Computed values

[r2SCAN+rVV10] SnS-structured monolayer GeSe, uniform polarization reversal at fixed lattice, s is the path length over all atoms (remark: not checked against measurements): ferroelectric displacement of the metal ions along armchair at s = 0.16 Å = 0.51 Å, ferroelectric displacement of the metal ions along armchair at s = 0.37 Å = 0.37 Å, ferroelectric displacement of the metal ions along armchair at s = 0.6 Å = 0.21 Å, ferroelectric displacement of the metal ions along armchair at s = 0.91 Å = 0.03 Å, ferroelectric displacement of the metal ions along armchair at s = 1.12 Å = 0.00 Å
[r2SCAN+rVV10] an SnS-type monolayer of SnS, at +4% strain along the armchair axis with the other axis held, uniform polarization reversal at fixed lattice, s is the path length over all atoms (remark: not checked against measurements): ferroelectric displacement of the metal ions along armchair at s = 0.16 Å = 0.43 Å, ferroelectric displacement of the metal ions along armchair at s = 0.35 Å = 0.33 Å, ferroelectric displacement of the metal ions along armchair at s = 0.56 Å = 0.17 Å, ferroelectric displacement of the metal ions along armchair at s = 0.8 Å = 0.04 Å, ferroelectric displacement of the metal ions along armchair at s = 1.01 Å = 0.00 Å